| compound | symmetry | case | theory | remark | result |
|---|---|---|---|---|---|
| rock-salt NTa | - | hydrogen dissolved at low concentration | r²SCAN | - | ΔV per H-for-N substitution 6.2 Å3 |
| NNb3 (121) | Pnma | - | DFT-LDA | - | γ_surf 2.93 J/m² |
| BeO8Re2 | P-3m1 | - | r²SCAN | - | V/N 14.1 Å^3/atom |
| MoNZr | P4/nmm | - | OFR2 | - | V/N 13.3 Å^3/atom |
| Al3LaPt2 | P6/mmm | - | r²SCAN | - | rigidity modulus 58 GPa; Young's modulus 151 GPa |
| CrCu2Se4 | P-42m | - | DD-r²SCANH with spin-orbit coupling | - | calculated band gap 0.78 eV |
| BaO6Ta2 (0001) | P-31m | - | band alignment (HSE06, as a correction to r²SCAN) | about 2.4 eV more on a face of like energy | lower of the electron and hole barriers from InP (HSE06, most stable facet) -0.16 eV |
| As3Ni2Pd4 | Amm2 | - | r²SCAN | - | magnetic moment per atom 0.00 μB/atom |